Calculated properties

We ran ωB97X-D3(BJ) on the gas-phase formation of BCl₂CH₂CH₃ and Zn(C₂H₅)Cl from BCl₃ and Zn(C₂H₅)₂ via ligand exchange and found that its new B–C bond length in the first product is 1.56 angstrom, its MBO(B–C) for the new bond in the first product is 1.15, its charge on B in the first product from Hirshfeld population analysis is 0.18 e, its r(Zn–Cl) for the bond formed in the second product is 2.11 angstrom, its Mayer bond index for the Zn-Cl bond formed in the second product is 1.02 and its q_Hirshfeld(Zn) in product 2 is 0.50 e.

When the reaction Hf-N-H* + TaCl5 → Hf-N-TaCl4* + HCl (next cycle's ligand exchange; following N-H* + HfCl4 → N-HfCl3* + HCl and then N-HfCl3* + NH3 → N-HfCl2(NH2)* + HCl and then N-HfCl2(NH2)* + NH3 → N-HfCl(NH2)2* + HCl and then N-HfCl(NH2)2* + NH3 → N-Hf(NH2)3* + HCl; the grafted Hf is bonded to one N and two NH2 of the surface) on β-Si₃N₄(0001) with mixed NH₂ (6.0 per nm²) and NH (6.0 per nm²) termination (1.50 nm² simulation cell) is calculated with r2SCAN+rVV10 (remark: this method missed its lab check on barriers; a higher saddle may lie on the way; other bonds change too), the activation barrier relative to the adsorbed state is 0.66 eV and the overall activation energy, largest rise from any state to a later one, with desorption included is 1.80 eV.

When La/Nb co-substituted Pca2₁ ZrO₂ (La on 6.25% of cation sites, Nb on 6.25% of cation sites) (fully relaxed, single Zr₂₈La₂Nb₂O₆₄ SQS) is calculated with r2SCAN meta-GGA (remark: not checked against measurements), the isotropic aggregate bulk modulus, (KV + KR)/2 is 186 GPa and the polycrystalline shear modulus in the Hill approximation is 96 GPa.

When the dissociative attachment process e + SiF₂(OH) → F + SiF(OH)⁻ in the gas phase is calculated with CCSD(T)//ωB97X-D3(BJ) (remark: not checked against measurements), the 0 K thermochemical limit for the reaction is 4.60 eV.

We ran r2SCAN ΔSCF on r2SCAN+rVV10 geometries on a surface Rh atom (bonded to 9 Rh, and to N of the adsorbate; 0.1 Å above the adsorbate-free surface's top heavy atom) beside intact adsorbed aniline on bare (111)-oriented rhodium surface (adsorption density 1.01 nm⁻²) (remark: its lab check passed, but had no case like this) and found that its binding energy Eb of the rhodium 3d5/2 level with respect to the Fermi energy after calibration to one experimental line is 307.11 eV, its Rh 3d5/2 relative binding energy (substrate line set to zero) is -0.11 eV, its Rh 3d5/2 CLS in the initial-state approximation, relative to the substrate peak is -0.26 eV and its Rh 3d5/2 final-state shift vs. the substrate line is 0.15 eV.

When a 3-atom Co cluster on bare NiSi(010), in the setting Pnma, whose b is the shortest axis (lowest form found, including any reaction with the surface) is calculated with r2SCAN+rVV10 (remark: may include a change of the surface itself; it reacts with the surface, and a lower structure may well be missing; the thin slab distorts; the surface is metastable, as it has a lower form), the shortest Co-Co bond length in the cluster is 2.61 angstrom, the minimum distance to surface Si atoms is 2.23 angstrom, the sum of the Bader charges of the cluster atoms is -0.41 e, the net spin magnetisation of the cluster by Hirshfeld partitioning is 3.7 μ_B and the cluster–support adhesion energy, E_adh (gas-phase cluster fixed in the adsorbed geometry as reference, positive for binding) is 12.73 eV.

When C in place of one Si atom in the top plane of the Si/Ti-terminated Ti5Si3(0001) surface is calculated with r2SCAN+rVV10 on rescaled rev-vdW-DF2 geometries (remark: the same calculation in rev-vdW-DF2 missed its lab check on pure metals; the slab may have a lower magnetic state), the ΔEf(C_Si) vs. CH₄(g) − 2 H₂(g) and solid Si is 1.85 eV and the segregation energy relative to the equivalent site 5.1 Å below the surface (negative if this site is favored) is -1.34 eV.

We ran HSE06 hybrid DFT on O vacancy in the vicinity of the a-InGa₃Zn₂O₈/a-Al₂O₃ interface (distance to interface 2 = 5.0 Å, in a-InGa₃Zn₂O₈, nearest neighbors 2 × Ga, 2 × Zn) (remark: one site in one model; a metastable level; the glass itself may hold the carrier; this method missed its lab check; includes rebonding) and found that its optical (vertical) transition level ε_opt(+1→0) with respect to the valence band maximum of amorphous InGa₃Zn₂O₈ is 3.52 eV, its structural relaxation energy after vertical charging, q = +1 to q = 0 is 1.08 eV, its optical (vertical) transition level ε_opt(0→+1) with respect to the valence band maximum of amorphous InGa₃Zn₂O₈ is 0.63 eV, its structural relaxation energy after vertical charging, q = 0 to q = +1 is 1.82 eV and its ΔQ (+1/0) is 11.8 amu^½ Å.

We ran transition-state theory on r2SCAN+rVV10 on the reaction Hacac → acac* + H* (by O-H scission; Hacac = acetylacetone (enol)) on Cu (111), bare (0.88 nm² periodic slab, gas held at 10 Pa) (remark: this method missed its lab check on sticking probabilities; assumes that the H is carried off) and found that its log10 of the net rate per site in s⁻¹ at 150 °C, ignoring competing reactions is -0.5, its log10 of the net rate per site in s⁻¹ at 250 °C, ignoring competing reactions is -0.4, its log10 of the net rate per site in s⁻¹ at 350 °C, ignoring competing reactions is -0.2 and its log10 of the net rate per site in s⁻¹ at 450 °C, ignoring competing reactions is -0.1.

When the gas-phase DEA pathway from GeCl₂(OH₂) to Cl plus a GeCl(OH₂)⁻ ion consisting of weakly bound subunits is calculated with ωB97M-V//ωB97X-D3(BJ) (remark: not checked against measurements), the 0 K thermochemical limit for the reaction is 2.99 eV.

When the GaCl(OSiH₃) + Cl channel of gas-phase GaCl₂(OSiH₃) dissociation is calculated with r2SCAN-D4//ωB97X-D3(BJ) (remark: not checked against measurements), the bond dissociation energy D_0 is 4.12 eV.

When the gas-phase dissociative ionization e⁻ + TiCl(NMe2) → Ti(NMe2)⁺ + Cl + 2 e⁻ is calculated with ωB97M-V//ωB97X-D3(BJ) (remark: not checked against measurements), the 0 K thermochemical limit for the reaction is 10.95 eV.